DFT results

Task: estimate the CHGNet 0.3.0 (machine-learned potential) result for B2 LaHg (-1.5% equibiaxial strain in (001)) (remark: without LO-TO splitting).
Answer: highest Γ-point phonon frequency 67 cm-1